Calculated properties

Compound; Space group; System; Method; Remark; Result
YbNi2Si2; I4/mmm; +1.5% biaxial strain in the (100) plane, other dimensions held; GGA-PBEsol; -; lowest optical phonon at the zone centre (negative if imaginary) 124.0 cm⁻¹
Au4AgSn3; Pmm2; -; PET-MAD-S 1.6 (machine-learned potential); -; lowest optical phonon at the zone centre (negative if imaginary) 29.69 cm⁻¹
HfFeGa5; P4/mmm; under uniaxial strain of -3.6% in the [100] direction, other dimensions fixed; GGA-PBEsol; -; lowest optical phonon at the zone centre (negative if imaginary) 99.10 cm⁻¹
TiNb5; Cmmm; at 10 GPa; SevenNet-l3i5 (machine-learned potential); -; lowest optical phonon at the zone centre (negative if imaginary) 91.29 cm⁻¹
CoPt2; Immm; -; GGA-PBEsol; -; lowest optical phonon at the zone centre (negative if imaginary) 105.3 cm⁻¹
Zn2STe; R3m; strained +5.4% in shear between [0001] and [1-100]; PET-OMat-S (machine-learned potential); -; lowest optical phonon at the zone centre (negative if imaginary) 34.73 cm⁻¹
Sn2F3Br; Cmcm; -; rVV10; -; lowest optical phonon at the zone centre (negative if imaginary) 14.04 cm⁻¹
LaPtSi; I41md; under biaxial strain of -1.5% in the (001) plane; HSE12; -; lowest optical phonon at the zone centre (negative if imaginary) 70.46 cm⁻¹
Ti4Cr; I4/m; under biaxial strain of +3% in the (001) plane; HSE12s; -; lowest optical phonon at the zone centre (negative if imaginary) 122.2 cm⁻¹
Ga5BN6; P3m1; -; GGA-PBEsol; -; "lowest optical phonon at the zone centre (negative if imaginary) 72.92 cm⁻¹; mean electronic relative permittivity 5.826; long-wavelength refractive index (mean over directions) 2.414; birefringence (extraordinary less ordinary index) -0.014"
MgAl2Se4; R-3m; -; r²SCAN+D3(BJ); -; "lowest optical phonon at the zone centre (negative if imaginary) 42.00 cm⁻¹; mean lattice thermal conductivity at 300 K 11.77 W/(m K); lattice thermal conductivity across the c axis at 300 K 17.01 W/(m K); lattice thermal conductivity along the c axis at 300 K 1.279 W/(m K); mean lattice thermal conductivity at 300 K with a single isotope of each element 12.59 W/(m K)"
Ta4Mo3; P6/mmm; -; r²SCAN; -; lowest optical phonon at the zone centre (negative if imaginary) 90.99 cm⁻¹
Ti2PdZn; I4/mmm; -; PET-OMat-S (machine-learned potential); -; lowest optical phonon at the zone centre (negative if imaginary) 133.7 cm⁻¹
BaMg6In2; P4/mmm; -; PET-OMat-S (machine-learned potential); -; lowest optical phonon at the zone centre (negative if imaginary) 60.95 cm⁻¹
Ti2N2O; I4/mmm; -; GGA-PBEsol; -; lowest optical phonon at the zone centre (negative if imaginary) 201.5 cm⁻¹
Ba4SeTe3; Cmmm; under biaxial strain of +1.6% in the (001) plane; GGA-PBEsol; -; "lowest optical phonon at the zone centre (negative if imaginary) 42.57 cm⁻¹; mean electronic relative permittivity 6.027; long-wavelength refractive index (mean over directions) 2.455"
chalcopyrite ZnSiP2; I-42d; -0.8% uniaxial strain along [100]; GGA-PBEsol; -; "lowest optical phonon at the zone centre (negative if imaginary) 100.8 cm⁻¹; mean lattice thermal conductivity at 300 K 27.36 W/(m K); lattice thermal conductivity across the c axis at 300 K 26.59 W/(m K); lattice thermal conductivity along the c axis at 300 K 28.88 W/(m K); mean lattice thermal conductivity at 300 K with a single isotope of each element 28.35 W/(m K)"
Zr4GeSi; I422; -; GGA-PBEsol; -; "lowest optical phonon at the zone centre (negative if imaginary) 137.5 cm⁻¹; resistivity from phonons at 300 K (in the basal plane) 30.08 μΩ cm; resistivity from phonons at 300 K (along c) 11.96 μΩ cm; electron-phonon coupling constant λ 0.199; electrons' mean free path at 300 K 9.214 nm"
Mg2ScPd3; P4/mmm; -; GGA-PBEsol; -; "lowest optical phonon at the zone centre (negative if imaginary) 89.71 cm⁻¹; resistivity from phonons at 300 K (in the basal plane) 8.932 μΩ cm; resistivity from phonons at 300 K (along c) 6.858 μΩ cm; electron-phonon coupling constant λ 0.255; electrons' mean free path at 300 K 13.20 nm"
Ti6PdAs2; P-62m; -; PET-OMat-S (machine-learned potential); -; lowest optical phonon at the zone centre (negative if imaginary) 105.1 cm⁻¹
TiAgZn2; Fm-3m; -; GGA-PBEsol; -; lowest optical phonon at the zone centre (negative if imaginary) 150.3 cm⁻¹
LiZn2ScSe4; I-42m; at 1 GPa; PET-OMat-S (machine-learned potential); -; lowest optical phonon at the zone centre (negative if imaginary) 64.94 cm⁻¹
Nb4AuZnC2; P-6m2; -; GGA-PBEsol; -; "lowest optical phonon at the zone centre (negative if imaginary) 63.96 cm⁻¹; resistivity from phonons at 300 K (in the basal plane) 32.70 μΩ cm; resistivity from phonons at 300 K (along c) 54.38 μΩ cm; electron-phonon coupling constant λ 0.636; electrons' mean free path at 300 K 4.599 nm"
Mg2Zn2SnSiO8; C2/m; -; GGA-PBEsol; -; lowest optical phonon at the zone centre (negative if imaginary) 137.0 cm⁻¹
V8Au; I4/mmm; under biaxial strain of +1% in the (001) plane; GGA-PBEsol; -; lowest optical phonon at the zone centre (negative if imaginary) 111.6 cm⁻¹
TiFeMo; Imma; -; GGA-PBEsol; -; lowest optical phonon at the zone centre (negative if imaginary) 102.8 cm⁻¹
orthorhombic copper germanate; -; under biaxial strain of +1% in the (001) plane; HSE06+D3(BJ); not the ground state; lowest optical phonon at the zone centre (negative if imaginary) 51.89 cm⁻¹
AlSnO3; P-31m; at the lattice parameters of AlGeO3; r²SCAN; -; "lowest optical phonon at the zone centre (negative if imaginary) 71.22 cm⁻¹; mean electronic relative permittivity 3.541; long-wavelength refractive index (mean over directions) 1.882; birefringence (extraordinary less ordinary index) 0.025"
CuPd5As; P4/mmm; -; GGA-PBEsol; -; "lowest optical phonon at the zone centre (negative if imaginary) 89.93 cm⁻¹; resistivity from phonons at 300 K (in the basal plane) 9.302 μΩ cm; resistivity from phonons at 300 K (along c) 8.579 μΩ cm; electron-phonon coupling constant λ 0.205; electrons' mean free path at 300 K 13.55 nm"
CaRuN; P42/mmc; -; GGA-PBEsol; -; lowest optical phonon at the zone centre (negative if imaginary) 102.7 cm⁻¹
Sc2CdGa; Fm-3m; -; MACE-MPA-0 (machine-learned potential); -; lowest optical phonon at the zone centre (negative if imaginary) 103.3 cm⁻¹
ZrAl; Cmcm; on the lattice of ZrSi; r²SCAN; -; lowest optical phonon at the zone centre (negative if imaginary) 147.3 cm⁻¹